Pb7PtI16 (No. 2), element: Pt
functional: r2SCAN+rVV10, harmonic
frequency of the lowest-lying optic mode at the Brillouin-zone centre (r²SCAN, imaginary taken as negative): 16 cm^-1
highest Γ-point phonon frequency without LO-TO splitting (r2SCAN): 173 cm^-1
lowest phonon frequency at cell-doubling wave vectors from r2SCAN (negative values denote imaginary modes): 10 cm^-1
softest unstable phonon frequency calculated with the r2SCAN functional (negative, or 0 if there is none): 0 cm^-1
highest frequency in the r²SCAN phonon dispersion: 174 cm^-1
mean phonon wavenumber at the r²SCAN level: 70 cm^-1